DFT results

| Compound | Space group | Case | Theory | Density of states within about 0.2 eV of the Fermi energy [states/eV per atom] |
|---|---|---|---|---|
| Au2BiCa2P | P3m1, #156 | external pressure of 4 GPa | HSE06 | 0.049 |